Computed values

PBEsol predicts that an Ag_{Ti} center in delta′-Ti2N (I41/amd) (1 out of 20) has an electronic DOS in a window of about ±0.4 eV centered on the Fermi energy of 0.542 states/eV per atom. LDA gives CaNiPN (1 0 0) (P4/nmm) (10.9 Å slab) an electronic DOS in a window of about ±0.2 eV centered on the Fermi energy of 0.380 states/eV per atom. mBEEF gives a P_{Ru}^{0} center in PrRu4P12 (Im-3) (supercell size: 34 atoms, reference: pure elements) (remark: doubtful: it includes the strain energy of another functional's geometry) a ΔE_f of 2.19 eV. PBEsol+D3(BJ) predicts that Ga6P5As (10-10) (P31m) (17.4 Å slab) has an ionisation energy of 5.20 eV. r²SCAN predicts that CaSc2Zn9 (C2/m) has an a-axis length of 9.128 angstrom, a lattice parameter b of 5.270 angstrom and a lattice parameter c of 8.895 angstrom. mBJ gives CaZn3Ta4N4O8 (P-42m) (remark: doubtful) an electron band mass of 0.45 m₀. r²SCAN predicts that IrCo (10-10) (P-3m1) (4.6 Å slab) has a net magnetization of 1.16 Bohr magnetons per atom. r²SCAN predicts that Zr3SnTe8 (P63mc) has an electronic DOS in a window of about ±0.4 eV centered on the Fermi energy of 0.361 states/eV per atom. rSCAN gives Pb5S3Te2 (R-3m) (remark: doubtful) an electron band mass of 0.18 m₀. PBEsol gives a N_{O} center in ilmenite-type NiTiO3 (1 out of 24) (remark: not the ground state) a net magnetic moment of the simulation cell (spin only) of 15 Bohr magnetons and a largest atomic spin magnetic moment of 1.504 Bohr magnetons. r2SCAN+rVV10 predicts that MgLa2MnO6 (R-3) has a largest atomic spin magnetic moment of 2.582 Bohr magnetons. PBEsol gives TiS2 (I41/amd) an a-axis length of 6.812 angstrom and a lattice parameter c of 9.583 angstrom.